| Formula | Symmetry | Functional | net magnetic moment μ [μB per atom] |
|---|---|---|---|
| MgCd2Se2S | Cc | r2SCAN | 0.00 |